According to r²SCAN, migration of the Be interstitial in Ti2AlC [P63/mmc] has a local magnetic moment on Be in the most stable configuration of 0 μB, a relaxation volume in the lowest-energy state of 3.8 Å3, a nearest beryllium-aluminum separation in the lowest-energy state of 2.20 Å and a nearest beryllium-titanium separation in the lowest-energy state of 2.81 Å.

At the r²SCAN level, Be on Ta's site in amorphous Ta50Si20N30 (mean over sites) (remark: a learned potential made the glass) shows a magnetic moment of Be of 0 μB and a distance between Be and the closest atom of 1.65 Å.